monoclinic hafnium(IV) oxide [P2_1/c, monoclinic], arsenic dopant on an oxygen site (As_{O}), O site, CN = 3 (Hf), d_avg = 2.08 Å, M = 1 μB (q = +2), 0 μB (q = +1), metastable at q = +1 / DD-r²SCAN (remark: it has rearranged away from the named sites; one charge is never the lowest (negative U); such barriers missed their lab check, and real ones can be far lower) / classical electron-capture energy barrier from the crossing of the configuration-coordinate curves, initial charge +2 1.64 eV / non-radiative electron-capture barrier by Marcus theory, starting from charge state +2 1.56 eV